Bi₂SnPt₂ (space group P2₁/m); r²SCAN+rVV10; volume per atom 24.9 A^3/atom